Simulation summary

When Cs2O4Te (space group I4/mmm, #139) is calculated with mBEEF, the volume is 19.1 Å³/atom.
We ran r2SCAN on intermetallic Ti2MoGa (space group P4/mmm, #123) and found that its bulk modulus is 151 GPa.
When NaPtPO4 (space group I4/mcm) is calculated with r2SCAN, the mean electronic relative permittivity is 3.107, the long-wavelength refractive index (mean over directions) is 1.763 and the birefringence (extraordinary less ordinary index) is 0.508.
When intermetallic HfNi2Ga (space group Immm, #71) is calculated with r2SCAN, the density of states within about 0.4 eV of the Fermi level is 0.623 states/eV per atom and the highest zone-centre vibration of the computed cell is 205.2 cm⁻¹.
We ran r2SCAN+D3(BJ) on C2GeSn (space group Cmmm, #65) and found that its mean electronic relative permittivity is 8.079 and its long-wavelength refractive index (mean over directions) is 2.842.
When CdInSbSe (space group R3m, #160) is calculated with PBEsol, the lowest optical phonon at the zone centre (negative if imaginary) is 31.99 cm⁻¹.
We ran HSE06 on BeHSbSr (space group P3m1, #156) and found that its computed smallest direct gap is 2.762 eV.
We ran PBEsol on NbGaF6 (niobium gallium fluoride) (space group P312, #149) (biaxially strained by -0.8% in the (0001) plane) and found that its lowest optical phonon at the zone centre (negative if imaginary) is 10.24 cm⁻¹, its mean electronic relative permittivity is 2.540, its long-wavelength refractive index (mean over directions) is 1.594 and its birefringence (extraordinary less ordinary index) is 0.059.
We ran r2SCAN+D3(BJ) on LiNb3O8 (lithium niobium oxide) (space group C2/c, #15) and found that its hole mass (harmonic mean over directions) is 1.943 m_e.
We ran rMS-RPBEl on NbNi2Sn (space group Fm-3m) and found that its energy of formation is -0.26 eV/atom.
When AgCNO (space group P21/m, #11) is calculated with LDA (remark: doubtful: it relaxed to a cell whose proportions differ from the given one's by over 8%), the computed band gap is 3.10 eV.
We ran PET-OMAD-S (machine-learned potential) on As4Ga3In4N3 (space group R3m, #160) and found that its shear modulus (Hill average) is 25.20 GPa, its Young's modulus (Hill average) is 68.20 GPa, its elastic constant C11 is 107.1 GPa, its elastic constant C12 is 63.87 GPa, its elastic constant C13 is 49.99 GPa and its elastic constant C33 is 158.3 GPa.
When AsO5V (space group P4/nmm, #129) (cell parameters taken from VPO5) is calculated with vdW-DF2, the computed smallest direct gap is 1.903 eV.
We ran RPA@r2SCAN on intermetallic Hf2Ru (space group P-3m1, #164) and found that its energy of formation is -0.32 eV/atom.
When Ge2Si3Sn (space group I-4m2, #119) is calculated with r2SCAN, the lattice constant a is 4.019 Å, the lattice constant c is 17.14 Å, the density is 4.176 g/cm³, the mean distance to the nearest neighbour is 2.437 Å, the shortest distance from Sn to its first shell of neighbours is 2.588 Å and the longest distance from Sn to its first shell of neighbours is 2.588 Å.
We ran r2SCAN on PbMg5Se6 (lead magnesium selenide) (space group C2/m, #12) and found that its computed band gap is 2.17 eV.